1. FeMoCl6 (R3): r2SCAN+U+rVV10 volume 22.2 A^3/atom